Simulation summary

With DFT-r2SCAN, we obtain for Ru3Os (space group P63/mmc) a crystal density of 15.05 g cm⁻³, a signed distance to the hull of all other phases (positive above) of 0 meV/atom, a cohesive energy per atom of 6.76 eV/atom and a DOS at EF of 0.68 per eV per atom.
Calculations on orthorhombic AlLa3MgO8Sr (space group Amm2) with NEVPT2 yield a Ni(II) ³T2 crystal-field band energy of 1.314 eV, an E(³T_1(F)) of Ni²⁺ of 2.24 eV and an E(³T_1(P)) of Ni²⁺ of 3.79 eV.
With r2SCAN+rVV10, we obtain for CuMnInSe3 (space group Cm) a calculated electronic band gap of 0.54 eV.
Calculations on Cr replacing Ga (Cr_Ga) in cubic ordered Ga0.75Al0.25P (space group P-43m) with the study of a defect (r2SCAN, against HSE06's band edges) yield a formation energy of the defect with the Fermi level at mid-gap, under growth conditions that favour it of 1.73 eV.
With DFT-r2SCAN, we obtain for Sm4Mg3Al (space group R-3m) a crystal density of 5.30 g cm⁻³ and a DOS at EF of 1.00 per eV per atom.
Calculations on La12Ag3InGe4S28 (space group P3) with r2SCANh yield a magnetic moment of 0.00 μB/atom.
Calculations on tetragonal CsSeTl (space group P4/nmm) with r2SCAN+rVV10 yield a formation energy of -0.87 eV/atom.
With DFT-HSE06, we obtain for MgZrO3 (space group R3c) a calculated electronic band gap of 6.46 eV.
Calculations on NASICON-type As3NaO12Ti2 with DFT-r2SCAN yield a magnetic moment of 0.00 μB/atom.
Calculations on gruzdevite (Cu6Hg3S12Sb4) with DFT-r2SCAN yield a formation energy of -0.29 eV/atom.
With DFT-r2SCAN, we obtain for an orthorhombic Ir3Zn5(111) slab (space group Cmmm) a surface energy of 1.74 J m-2.
Calculations on monoclinic Ca3Si2O6(OH)2·2H2O (space group Cc) with DFT-HSE06 yield a calculated Eg^dir of 6.63 eV.